Simulation summary

At the r2SCAN+rVV10 level, a NaCl-type InTe(100)/tetragonal ZnF2(100) junction (remark: this method failed a lab check: work of separation) shows an interfacial work of separation of 0.231 J m⁻².